Q: What does r²SCAN give for rhombohedral Ag2Cu3Tm in R3m, #160?
A: The volumetric mass density is 10.18 g/cc, the E_hull (compound itself excluded from the hull) is 43 meV atom⁻¹ and the electronic DOS g(EF) is 0.55 per eV per atom.

Task: estimate the r²SCAN+rVV10 result for trigonal Ba2IF3 in P-3m1, #164.
Answer: volumetric mass density 5.47 g/cc, E_hull (compound itself excluded from the hull) 14 meV atom⁻¹ and atomization energy per atom 5.14 eV atom⁻¹

Task: estimate the r²SCAN+rVV10 result for monoclinic HgAgSbTe3 in Cc, #9.
Answer: volumetric mass density 6.59 g/cc, E_hull (compound itself excluded from the hull) 83 meV atom⁻¹ and atomization energy per atom 2.41 eV atom⁻¹

Q: What does PBE give for orthorhombic Co2FeB in Cmcm, #63?
A: The volumetric mass density is 8.07 g/cc, the E_hull (compound itself excluded from the hull) is 20 meV atom⁻¹, the atomization energy per atom is 5.51 eV atom⁻¹ and the electronic DOS g(EF) is 0.98 per eV per atom.

Q: What does r²SCAN give for monoclinic TcMnF6 in P2/c, #13?
A: The volumetric mass density is 4.11 g/cc, the E_hull (compound itself excluded from the hull) is 53 meV atom⁻¹ and the atomization energy per atom is 4.46 eV atom⁻¹.

Task: estimate the r²SCAN result for orthorhombic YLaCaO4 in Cmc21, #36.
Answer: volumetric mass density 5.31 g/cc and atomization energy per atom 6.65 eV atom⁻¹

Q: What does r²SCAN give for AlZr2C MAX phase in P63/mmc, #194?
A: The volumetric mass density is 5.29 g/cc, the E_hull (compound itself excluded from the hull) is 39 meV atom⁻¹, the atomization energy per atom is 6.39 eV atom⁻¹ and the electronic DOS g(EF) is 0.29 per eV per atom.
Measurements on it find a density of 5.3 g/cm³ (theoretical density from lattice parameters).

Task: estimate the r²SCAN result for cubic Pb6NdLi2 in F-43m, #216.
Answer: volumetric mass density 9.16 g/cc, E_hull (compound itself excluded from the hull) 126 meV atom⁻¹ and electronic DOS g(EF) 0.42 per eV per atom

Task: estimate the r²SCAN result for YHfSi in I4/mmm.
Answer: volumetric mass density 7.31 g/cc, E_hull (compound itself excluded from the hull) 90 meV atom⁻¹, atomization energy per atom 5.70 eV atom⁻¹ and electronic DOS g(EF) 0.81 per eV per atom

Task: estimate the r²SCAN+rVV10 result for monoclinic HfSe2S3 in P21/m, #11.
Answer: volumetric mass density 5.12 g/cc, E_hull (compound itself excluded from the hull) 222 meV atom⁻¹, atomization energy per atom 4.26 eV atom⁻¹ and electronic DOS g(EF) 0.17 per eV per atom

Task: estimate the r²SCAN result for NaTi2O4 in P1.
Answer: volumetric mass density 3.52 g/cc, E_hull (compound itself excluded from the hull) 47 meV atom⁻¹ and atomization energy per atom 6.10 eV atom⁻¹

Task: estimate the r²SCAN result for monoclinic YKGeS4 in P21, #4.
Answer: volumetric mass density 3.05 g/cc, E_hull (compound itself excluded from the hull) -19 meV atom⁻¹ and atomization energy per atom 4.40 eV atom⁻¹

Q: What does PBE give for tetragonal Co2FeP in I-4, #82?
A: The volumetric mass density is 7.78 g/cc, the E_hull (compound itself excluded from the hull) is 65 meV atom⁻¹, the atomization energy per atom is 4.99 eV atom⁻¹ and the electronic DOS g(EF) is 0.79 per eV per atom.

Task: estimate the r²SCAN+rVV10 result for tetragonal Bi3Cd4Cs in P4/mmm, #123.
Answer: volumetric mass density 7.58 g/cc, E_hull (compound itself excluded from the hull) 15 meV atom⁻¹, atomization energy per atom 1.90 eV atom⁻¹ and electronic DOS g(EF) 0.10 per eV per atom

Q: What does r²SCAN give for BaBeSiO4 in P63?
A: The volumetric mass density is 4.35 g/cc, the E_hull (compound itself excluded from the hull) is -15 meV atom⁻¹ and the atomization energy per atom is 6.29 eV atom⁻¹.

Q: What does r²SCAN+rVV10 give for cubic LaTlTe2 in Fm-3m, #225?
A: The volumetric mass density is 7.92 g/cc and the atomization energy per atom is 4.09 eV atom⁻¹.

Q: What does r²SCAN+U give for BaMgSi2O6 in P4/mmm?
A: The volumetric mass density is 3.55 g/cc.

Task: estimate the r²SCAN result for double perovskite MoCrCa2O6.
Answer: volumetric mass density 4.80 g/cc, atomization energy per atom 5.79 eV atom⁻¹ and electronic DOS g(EF) 0.27 per eV per atom

Q: What does r²SCAN give for Co2InSe2 in I4/mmm?
A: The volumetric mass density is 6.36 g/cc, the E_hull (compound itself excluded from the hull) is 217 meV atom⁻¹, the atomization energy per atom is 3.57 eV atom⁻¹ and the electronic DOS g(EF) is 0.48 per eV per atom.

Task: estimate the r²SCAN+rVV10 result for monoclinic TcReCl8 in P2, #3.
Answer: volumetric mass density 3.94 g/cc, E_hull (compound itself excluded from the hull) 9 meV atom⁻¹ and atomization energy per atom 3.47 eV atom⁻¹

Task: estimate the r²SCAN result for orthorhombic AgRb2Sb in Cmcm, #63.
Answer: volumetric mass density 4.37 g/cc, E_hull (compound itself excluded from the hull) -37 meV atom⁻¹ and atomization energy per atom 2.21 eV atom⁻¹

Task: estimate the r²SCAN result for tetragonal Sc2Sr3O5Cl2 in I4/mmm, #139.
Answer: volumetric mass density 4.20 g/cc, E_hull (compound itself excluded from the hull) -2 meV atom⁻¹ and atomization energy per atom 5.87 eV atom⁻¹

Task: estimate the r²SCAN+rVV10 result for monoclinic Cr2Lu3Cs5S10 in C2/m, #12.
Answer: volumetric mass density 5.26 g/cc, E_hull (compound itself excluded from the hull) 40 meV atom⁻¹ and atomization energy per atom 4.52 eV atom⁻¹

Q: What does r²SCAN+rVV10 give for tetragonal InCuI2 in I4/mcm, #140?
A: The volumetric mass density is 5.96 g/cc, the E_hull (compound itself excluded from the hull) is 125 meV atom⁻¹ and the atomization energy per atom is 2.74 eV atom⁻¹.